Calculated properties

* Hf3Ta2NbC6 (C2/m, #12): PBE calculated band gap 0.0 eV
* rock-salt PbTe (Fm-3m), +2.4% uniaxial strain along [001]: PBE0@PBE calculated band gap 1.6 eV; vs measured: unstrained PbTe (rock salt, Fm-3m): band gap 0.31 eV (300 K)
* TaMo3S8 (Imm2, #44): rev-vdW-DF2 calculated band gap 0.0 eV
* cubic strontium tin oxide: r2SCAN0 calculated band gap 4.4 eV; vs measured: SrSnO3 (perovskite, Pnma): optical gap 4.06 eV
* HfZrO4 (Pc), +1.5% biaxial strain in the (010) plane: HSE06@PBE calculated band gap 5.8 eV
* TiNF (F-43m), on the lattice of ZrNF: GW (G0W0 from PBE) calculated band gap 2.3 eV
* ordered InP0.2As0.8 (I-4m2, #119), under biaxial strain of +4.5% in the (001) plane: HSE06 (remark: doubtful: the step to a band edge, which was taken from another method's bands, may not hold here) calculated band gap 0.0 eV
* disilicon dinitride oxide (Si2N2O) (Cmc21, #36), under biaxial strain of -3% in the (001) plane, other dimensions fixed: HSE06@PBE calculated band gap 7.1 eV
* dipotassium tritelluride (K2Te3) (Pnma, #62): mBJ (remark: doubtful: the k-points may have missed a band edge, or a crossing of bands) calculated band gap 1.2 eV
* delta-dinickel silicide, under biaxial strain of +1.5% in the (001) plane: PBEsol calculated band gap 0.0 eV; vs measured: unstrained Ni2Si (Pnma): band gap 0 eV (metallic, no gap)
* wurtzite aluminum monophosphide, +2% uniaxial strain parallel to [11-20]: HSE06 calculated band gap 2.4 eV; vs measured: unstrained AlP (F-43m): band gap 2.49 eV (300 K, indirect)
* PtAu (P-6m2), -0.5% uniaxial strain along [0001]: r2SCAN calculated band gap 0.0 eV; vs measured: unstrained Au0.5Pt0.5 (alloy): band gap 0 eV (metallic, no gap)
* ordered Ta0.5Nb0.5C (P-6, #174), under biaxial strain of -0.8% in the (0001) plane: LAK calculated band gap 0.0 eV
* WMo3S8 (Imm2), +3% biaxial strain in the (010) plane: vdW-DF-cx calculated band gap 0.4 eV
* LiAuSn2 (P-3m1, #164), -0.5% uniaxial strain parallel to [0001]: TPSS calculated band gap 0.0 eV
* W4Cr (R-3m, #166): PBE calculated band gap 0.0 eV
* MgYGaO4 (I4mm): PBEsol calculated band gap 3.2 eV
* HgAl2SiO6 (P-3m1, #164): optB88-vdW calculated band gap 0.3 eV
* MoNiCuAl (Pmmm, #47), under biaxial strain of -0.5% in the (001) plane: AM05 calculated band gap 0.0 eV
* BaPbO2 (P4/mmm): GW (G0W0 from LDA) calculated band gap 1.3 eV
* CsKMgSe2 (P-4m2), at 3 GPa: GLLB-SC calculated band gap 4.3 eV
* boron monophosphide (BP) (Fmm2, #42): HSE06 calculated band gap 0.6 eV; vs measured: BP (zinc blende, F-43m): band gap 2.0 eV
* ordered As2S1.5Se1.5, nanosheet: PBE+D3 calculated band gap 0.9 eV
* WMo6C7 (Cm), +1% biaxial strain in the (100) plane: PBE calculated band gap 0.0 eV
* ordered W0.875Mo0.125 (C2/m, #12): SCAN calculated band gap 0.0 eV
* ordered Cd0.5Zn0.5S (P-4m2, #115), under biaxial strain of -0.5% in the (110) plane: RPBE calculated band gap 1.5 eV
* ZrPtS2Se2 (C2/m), +1% biaxial strain in the (100) plane, other dimensions held: PBE+rVV10L calculated band gap 0.0 eV
* Li2NbBiO6 (R-3): PBE0@PBE calculated band gap 3.5 eV
* ordered AlTe0.5Se0.25S0.25 (P3m1, #156): PBE0@PBE calculated band gap 2.2 eV
* In2NTe (R-3m, #166): PW91 calculated band gap 0.0 eV
* ordered V5Sn1.5Si1.5 (P-62m, #189), under biaxial strain of -3.6% in the (10-10) plane, other dimensions fixed: r2SCAN calculated band gap 0.0 eV
* WTiS2Se2 (P3m1), at 6 GPa: LDA (VWN) calculated band gap 0.0 eV